Simulation summary

a-GaZnO (Ga:Zn = 1:2), Zn atom (bonded to 4 O at 1.94 to 2.03 Å) (the lower in coupling of 2 such), defect-free, quenched sample 5 by LAK on r2SCAN geometries (remark: such values missed their lab check; a learned potential made the glass) -> ⁶⁷Zn C_Q 18.3 MHz
a-GaZnO (Ga:Zn = 1:5), Zn atom (bonded to 4 O; 3.84 Å from the defect) at interstitial H (charge +1; as a hydroxyl; nearest metals Zn at 2.3 Å, Zn at 2.4 Å, Zn at 2.4 Å, Ga at 2.6 Å and Zn at 3.1 Å) by HSE06 on r2SCAN geometries (remark: such values missed their lab check; a learned potential made the glass; includes a lasting rearrangement of the glass) -> ⁶⁷Zn C_Q 18.1 MHz
a-InZnO (In:Zn = 1:2), Zn atom (bonded to 4 O and 1 H; to 5 O without the defect; 1.91 Å from the defect) at an O vacancy holding two H (charge +2; as one H on metal and a hydroxyl; the missing O was bonded to 2 In and 2 Zn; nearest metals In at 2.1 Å, Zn at 2.1 Å, Zn at 2.4 Å, In at 2.8 Å and Zn at 3.0 Å) by r²SCAN (remark: such values missed their lab check; a learned potential made the glass) -> ⁶⁷Zn C_Q 8.9 MHz, EFG asymmetry parameter η 0.14
amorphous Ga-Zn oxide (Ga:Zn = 1:1), Zn atom (neighbours O at 1.95, 2.09, 2.14 and 2.46 Å; H at 1.67 Å; nearest metal Zn at 2.88 Å; 1.67 Å from the defect) at an O vacancy holding one H (charge +1; as H on metal; the missing O was bonded to 1 Ga and 2 Zn; nearest metals Zn at 1.7 Å, Zn at 2.0 Å, Ga at 2.9 Å, Ga at 3.0 Å and Ga at 3.4 Å) by r²SCAN (remark: such values missed their lab check; a learned potential made the glass) -> ⁶⁷Zn C_Q 15.6 MHz, EFG asymmetry parameter η 0.81